Computed values

[harmonic transition-state theory on RPBE//rev-vdW-DF2] decomposition of chemisorbed or physisorbed CH₃ to surface-bound CH₂ and H on Al/Ir-terminated IrAl(110): log10 k_fwd (s⁻¹) at 200 °C = 7.0, log10 k_fwd (s⁻¹) at 300 °C = 7.8, log10 k_fwd (s⁻¹) at 400 °C = 8.5, log10 of the reverse reaction rate per site in s⁻¹ at unit coverages and 300 °C = 8.3
[harmonic transition-state theory on r2SCAN+rVV10//rev-vdW-DF2] hydrogenation of the surface acac ligand to Hacac* by N₂H₄*, leaving NH₂NH*, on Mo(111), Hacac: acetylacetone (enol), acac: acetylacetonate (remark: the same calculation in rev-vdW-DF2 missed its lab check on barriers): log10 of the forward rate constant in s⁻¹ at 200 °C, per site at unit coverages = 7.9, log10 of the forward rate constant in s⁻¹ at 300 °C, per site at unit coverages = 8.7, log10 of the forward rate constant in s⁻¹ at 400 °C, per site at unit coverages = 9.3, log10 of the reverse reaction rate per site in s⁻¹ at unit coverages and 300 °C = 7.8
[harmonic transition-state theory on r2SCAN+rVV10//rev-vdW-DF2] elementary step H₂O(ads) + Cl(ads) → HCl(ads) + OH(ads) on the Al-terminated (110) surface of Al₃Ta (remark: the same calculation in rev-vdW-DF2 missed its lab check on barriers; a lower minimum lies just before the saddle): log10 of the forward rate constant in s⁻¹ at 200 °C, per site at unit coverages = 7.2, log10 of the forward rate constant in s⁻¹ at 300 °C, per site at unit coverages = 8.0, log10 of the forward rate constant in s⁻¹ at 400 °C, per site at unit coverages = 8.6
[harmonic transition-state theory on rev-vdW-DF2] surface reaction C5H5* + O* → cyclo[CCHCHCHCH]* + OH* over Co(0001) (remark: this method missed its lab check on barriers): log10 of the forward rate constant in s⁻¹ at 200 °C, per site at unit coverages = -0.5, log10 of the forward rate constant in s⁻¹ at 300 °C, per site at unit coverages = 1.8, log10 of the forward rate constant in s⁻¹ at 400 °C, per site at unit coverages = 3.5, log10 of the reverse reaction rate per site in s⁻¹ at unit coverages and 300 °C = 9.4
[harmonic transition-state theory on optB88-vdW//rev-vdW-DF2] reaction Ru(C6H6)(chd)* → Ru(cyclo[CCHCHCHCHCH])(chd)* + H* on Ru(10-15), chd: 1,3-cyclohexadiene (remark: the same calculation in rev-vdW-DF2 missed its lab check on barriers): log10 k_fwd (s⁻¹) at 200 °C = 11.2, log10 k_fwd (s⁻¹) at 300 °C = 11.6, log10 k_fwd (s⁻¹) at 400 °C = 11.8, log10 of the reverse reaction rate per site in s⁻¹ at unit coverages and 300 °C = -6.5, log10 of the reactive sticking probability at 300 °C = 0.0
[harmonic transition-state theory on rev-vdW-DF2] the reaction Co(CH3CH(CH3)NCHCNCH(CH3)CH3)(iPr-dad)* → Co(iPr-dad)* + CH3CH(CH3)NCHCNCH(CH3)CH3* on Co/Si-terminated CoSi(100), iPr-dad: 1,4-diisopropyl-1,4-diazabutadiene (remark: this method missed its lab check on barriers; the saddle has no imaginary mode on a rigid slab; close to its periodic image, so may depend on the cell's size; the barrier may be too low, as DFT didn't follow the whole path): log10 k_fwd (s⁻¹) at 200 °C = 4.8, log10 k_fwd (s⁻¹) at 300 °C = 6.3, log10 k_fwd (s⁻¹) at 400 °C = 7.3, log10 of the reverse reaction rate per site in s⁻¹ at unit coverages and 300 °C = -0.2
[harmonic transition-state theory on rev-vdW-DF2] the reaction Mo(C6H6)* → Mo* + C6H6* on Si-terminated Mo3Si(110) (remark: this method missed its lab check on barriers; a much lower path may exist; DFT didn't follow the whole path): log10 k_fwd (s⁻¹) at 200 °C = -14.0, log10 k_fwd (s⁻¹) at 300 °C = -9.6, log10 k_fwd (s⁻¹) at 400 °C = -6.4, log10 of the reverse reaction rate per site in s⁻¹ at unit coverages and 300 °C = 5.1
[harmonic transition-state theory on r2SCAN+rVV10//rev-vdW-DF2] C₂H₅* → CH₃CH* + H* step on the Si-terminated PtSi(011) slab (axes b < a < c) (remark: the same calculation in rev-vdW-DF2 missed its lab check on barriers): log10 k_fwd (s⁻¹) at 200 °C = -6.3, log10 k_fwd (s⁻¹) at 300 °C = -2.9, log10 k_fwd (s⁻¹) at 400 °C = -0.6, log10 of the reverse reaction rate per site in s⁻¹ at unit coverages and 300 °C = 3.1
[harmonic transition-state theory on r2SCAN+rVV10//rev-vdW-DF2] conversion of *cyclo[C(CH₂CH₃)(O)CHCHCHCH] to *EtCp and *O on the (111) facet of Ir (remark: the same calculation in rev-vdW-DF2 missed its lab check on barriers): log10 k_fwd (s⁻¹) at 200 °C = 3.8, log10 k_fwd (s⁻¹) at 300 °C = 5.5, log10 k_fwd (s⁻¹) at 400 °C = 6.6, log10 of the reverse reaction rate per site in s⁻¹ at unit coverages and 300 °C = 0.3
[harmonic transition-state theory on RPBE//rev-vdW-DF2] reaction CH₃NCH₂* → CH₃NCH* + H* on Ru/Si-terminated CsCl-type RuSi(110): log10 k_fwd (s⁻¹) at 200 °C = 9.5, log10 k_fwd (s⁻¹) at 300 °C = 10.3, log10 k_fwd (s⁻¹) at 400 °C = 10.8, log10 of the reverse reaction rate per site in s⁻¹ at unit coverages and 300 °C = 7.9, log10 of the reactive sticking probability at 300 °C = -6.4
[harmonic transition-state theory on r2SCAN+rVV10//rev-vdW-DF2] reaction Co(CH3CH(CH3)NCHCHNC(CH3)CH3)(iPr-dad)* → Co(iPr-dad)* + CH3CH(CH3)NCHCHNC(CH3)CH3* on Al/Co-terminated CoAl(110), iPr-dad: 1,4-diisopropyl-1,4-diazabutadiene (remark: the same calculation in rev-vdW-DF2 missed its lab check on barriers; the program warned about an electronic state; the energy of spin polarization is rev-vdW-DF2's; the barrier may be far too high, as the path may not begin at the reactant's lowest pose; the slab's lower magnetic state isn't used): log10 k_fwd (s⁻¹) at 200 °C = -4.9, log10 k_fwd (s⁻¹) at 300 °C = -1.8, log10 k_fwd (s⁻¹) at 400 °C = 0.4
[harmonic transition-state theory on optB88-vdW//rev-vdW-DF2] reaction Ni(dmap)* + H* → Ni* + Hdmap* on Si-terminated NiSi2(111), Hdmap: 1-dimethylamino-2-propanol, dmap: 1-dimethylamino-2-propoxide (remark: the same calculation in rev-vdW-DF2 missed its lab check on barriers; the saddle is only one stage's, and another may be higher; DFT didn't follow the whole path): log10 of the forward rate constant in s⁻¹ at 200 °C, per site at unit coverages = -7.5, log10 of the forward rate constant in s⁻¹ at 300 °C, per site at unit coverages = -3.5, log10 of the forward rate constant in s⁻¹ at 400 °C, per site at unit coverages = -0.8, log10 of the reverse reaction rate per site in s⁻¹ at unit coverages and 300 °C = 8.2
[harmonic transition-state theory on rev-vdW-DF2] the reaction H2* → 2 H* on Rh(111) precovered with 9.9 CO per nm², 1.01 nm² cell (remark: this method missed its lab check on clean surfaces' barriers): log10 k_fwd (s⁻¹) at 200 °C = 12.7, log10 k_fwd (s⁻¹) at 300 °C = 12.7, log10 k_fwd (s⁻¹) at 400 °C = 12.8, log10 of the reverse reaction rate per site in s⁻¹ at unit coverages and 300 °C = 9.1, log10(sr) at 300 °C, with sr the reactive sticking coefficient without blocking by the layer = -1.2
[harmonic transition-state theory on RPBE//rev-vdW-DF2] CH₃OH(ads) → CH₃(ads) + OH(ads) on C49-TiSi₂(021) (Si termination, a < c < b) (remark: a structure isn't fully relaxed; a lower path, on which other bonds change too, may exist): log10 k_fwd (s⁻¹) at 200 °C = 5.7, log10 k_fwd (s⁻¹) at 300 °C = 7.0, log10 k_fwd (s⁻¹) at 400 °C = 8.0, log10 of the reverse reaction rate per site in s⁻¹ at unit coverages and 300 °C = -9.2, log10 of the reactive sticking probability at 300 °C = -8.7
[harmonic transition-state theory on RPBE//rev-vdW-DF2] reaction Al(CH3CH(CH2)CH3)(Cp)* → Al(CH3CH(CH2)CH3)* + (Cp)* on Al-terminated γ-TiAl(110) (remark: no saddle, as the path falls straight to the products): log10 k_fwd (s⁻¹) at 200 °C = 11.3, log10 k_fwd (s⁻¹) at 300 °C = 11.5, log10 k_fwd (s⁻¹) at 400 °C = 11.6, log10 of the reverse reaction rate per site in s⁻¹ at unit coverages and 300 °C = 6.8
[harmonic transition-state theory on RPBE//rev-vdW-DF2] Ta(NH₃)F₄* decomposition to TaF₄* and NH₃* over the N-terminated (101̄1) facet of epsilon-TaN (remark: the barrier may be too low, as DFT didn't follow the whole path): log10 k_fwd (s⁻¹) at 200 °C = 5.4, log10 k_fwd (s⁻¹) at 300 °C = 6.6, log10 k_fwd (s⁻¹) at 400 °C = 7.5, log10 of the reverse reaction rate per site in s⁻¹ at unit coverages and 300 °C = 2.4